Computed values

| Compound | Symmetry | System | Method | Remark | Result | experiment |
|---|---|---|---|---|---|---|
| As2TeSeBr2 | Pm, monoclinic | - | TASK | - | hole mass (harmonic mean over directions) 0.944 m_e | - |
| Sr2CaNAs | Imma, orthorhombic | - | LDA | doubtful: the gap is so narrow that the bands may be inverted | hole mass (harmonic mean over directions) 0.178 m_e | - |
| CO2 (carbon dioxide) | Pbcn, orthorhombic | at a pressure of 4 GPa | LDA | doubtful | hole mass (harmonic mean over directions) 2.321 m_e | - |
| Al3In2As2Sb3 | Cm | - | optB88-vdW | - | hole mass (harmonic mean over directions) 0.110 m_e | - |
| Ga2AlB2As5 | Cm | -0.5% biaxial strain in the (010) plane | AK13 | - | hole mass (harmonic mean over directions) 0.244 m_e | - |
| rhombohedral bismuth(III) telluride | - | +1.6% uniaxial deformation along [0001] | rVV10 | - | hole mass (harmonic mean over directions) 0.107 m_e; energy relative to the unstrained cell 0.812 meV/atom; uniaxial stress, positive in tension 0.446 GPa | unstrained Bi2Te3 (R-3m): hole mass = 0.2 m_e (300 K) |
| Mg3STe2 | P3m1, trigonal | - | r²SCAN | - | hole mass (harmonic mean over directions) 0.592 m_e; shear modulus (Hill average) 14.91 GPa; Young's modulus (Hill average) 40.05 GPa; elastic constant C11 63.55 GPa; elastic constant C12 33.43 GPa | - |
| H4MnO2Cl2 | C2/m, monoclinic | -1.5% uniaxial deformation along [001] | mBJ | not the ground state; doubtful | hole mass (harmonic mean over directions) 2.586 m_e | - |